Formula, Case, Method, Remark, Harmonic O-H stretch wavenumber [cm-1], O-H bond length [Å], Bader charge of H [e]
interstitial H in amorphous Ga-Zn oxide (Ga:Zn = 1:1), "charge +1, as a hydroxyl whose O is bonded to Ga at 1.88 Å, Zn at 2.00 Å, with the next O 2.74 Å from H", r2SCAN, a learned potential made the glass; this method's wavenumbers just missed their lab check, 3759, 0.966, 0.58
H interstitial in amorphous In-Ga-Zn-O (In:Ga:Zn = 3:2:1), "charge -1, as a hydroxyl whose O is bonded to Ga at 1.98 Å, In at 2.17 Å, with the next O 2.36 Å from H", r2SCAN, a learned potential made the glass; this method's wavenumbers just missed their lab check, 3551, 0.978, 0.60
interstitial H in non-crystalline Ga-Zn oxide of metal ratio Ga:Zn = 2:1, "charge +1, as a hydroxyl whose O is bonded to Zn at 1.91 Å, Ga at 2.03 Å, with the next O 1.95 Å from H", r2SCAN, a learned potential made the glass; this method's wavenumbers just missed their lab check, 3558, 0.974, 0.61
interstitial H in non-crystalline In-Zn oxide of metal ratio In:Zn = 1:1, "charge -1, as a hydroxyl whose O is bonded to In at 2.16 Å, In at 2.22 Å, with the next O 1.98 Å from H", r2SCAN, a learned potential made the glass; this method's wavenumbers just missed their lab check, 3491, 0.978, 0.60
H interstitial in amorphous In-Ga-Zn-O (In:Ga:Zn = 3:1:1), "charge -1, as a hydroxyl whose O is bonded to Ga at 1.90 Å, Zn at 2.00 Å, with the next O 2.0 Å from H", r2SCAN, a learned potential made the glass; this method's wavenumbers just missed their lab check, 3567, 0.974, 0.61
interstitial H in amorphous Ga-Zn oxide (Ga:Zn = 5:1), "charge -1, as a hydroxyl whose O is bonded to Ga at 2.03 Å, Zn at 2.09 Å, Ga at 2.10 Å, with the next O 1.55 Å from H", r2SCAN, a learned potential made the glass; this method's wavenumbers just missed their lab check, 2858, 1.009, 0.63
interstitial H in amorphous InGaZnO4 of low density (5.53 g/cm³), "charge +1, as a hydroxyl whose O is bonded to Ga at 1.88 Å, In at 2.18 Å, with the next O 1.79 Å from H", r2SCAN, a learned potential made the glass; this method's wavenumbers just missed their lab check, 3294, 0.988, 0.63
interstitial H in non-crystalline In-Ga oxide of metal ratio In:Ga = 3:1, "charge -1, as a hydroxyl whose O is bonded to In at 2.16 Å, In at 2.24 Å, with the next O 2.4 Å from H", r2SCAN, a learned potential made the glass; this method's wavenumbers just missed their lab check, 3618, 0.973, 0.57